First-principles data

Task: estimate the r2SCAN on HSE06 geometries result for N on O's site next to O on N's site in Si2N2O in Cmc21 (charge +1, spin 1/2, about C1 symmetry, nucleus: N with 2 Si at 1.66 to 1.70 Å, part of the defect and with the most spin) (remark: in a test radical the isotropic part was over 25% off the all-electron value).
Answer: isotropic ¹⁴N hyperfine coupling a 48.4 MHz and axial ¹⁴N hyperfine coupling b (A∥ = a + 2b) 36.1 MHz

Task: estimate the HSE result for the calcium–germanium complex (Ca_{Ga}–Ge_{Ga}) in GaN (charge +1, spin 1/2, about C1 symmetry, nucleus: N with 3 Ga at 1.96 to 1.98 Å and 1 Ca at 2.25 Å, with the most spin).
Answer: isotropic ¹⁴N hyperfine coupling a 28.6 MHz, axial ¹⁴N hyperfine coupling b (A∥ = a + 2b) 36.1 MHz, quadrupole coupling eQVzz/h of ¹⁴N 4.00 MHz, field-gradient asymmetry η 0.01, net spin on the atom (in its Voronoi cell) 0.767 electrons and net s spin on the atom (in its PAW sphere) 0.020 electrons

Q: What does r2SCAN on HSE06 geometries give for Ga on Al's site next to a vacancy of Al in wurtzite AlN in P63mc (charge -2, spin 1/2, about Cs symmetry, nucleus: N with 2 Al at 1.86 Å and 1 Ga at 1.92 Å, with the most spin) (remark: in a test radical the isotropic part was over 25% off the all-electron value)?
A: The isotropic ¹⁴N hyperfine coupling a is 53.8 MHz and the axial ¹⁴N hyperfine coupling b (A∥ = a + 2b) is 35.4 MHz.

Q: What does PBEsol on HSE06 geometries give for the carbon–oxygen complex (C_{N}–O_{N}) in BN in F-43m (charge +1, spin 1/2, about C1 symmetry, nucleus: N with 4 B at 1.54 to 1.59 Å, 2.6 Å from the atom with the most spin)?
A: The isotropic ¹⁴N hyperfine coupling a is 2.89 MHz, the axial ¹⁴N hyperfine coupling b (A∥ = a + 2b) is 2.98 MHz, the quadrupole coupling eQVzz/h of ¹⁴N is 0.42 MHz and the net spin on the atom (in its Voronoi cell) is 0.046 electrons.

Task: estimate the DD-PBE0 on HSE06 geometries result for Pd on Si's site in β-Si3N4 in P63/m (charge -3, spin 1/2, about C1 symmetry, nucleus: N with 3 Si at 1.72 to 1.77 Å, 4.73 Å from the atom with the most spin).
Answer: isotropic ¹⁴N hyperfine coupling a 3.96 MHz, axial ¹⁴N hyperfine coupling b (A∥ = a + 2b) 0.53 MHz, quadrupole coupling eQVzz/h of ¹⁴N -2.36 MHz and net spin on the atom (in its Voronoi cell) 0.011 electrons

Q: What does r2SCAN on HSE06 geometries give for the aluminum–nitrogen complex (Al_{In}–N_{O}) in cubic In2O3 (charge 0, spin 1/2, on the In site with 6 O at a mean 2.18 Å, about C1 symmetry, nucleus: N with 1 Al at 2.01 Å and 3 In at 2.16 to 2.47 Å, part of the defect and with the most spin) (remark: in a test radical the isotropic part was over 25% off the all-electron value)?
A: The isotropic ¹⁴N hyperfine coupling a is 47.9 MHz and the axial ¹⁴N hyperfine coupling b (A∥ = a + 2b) is 35.9 MHz.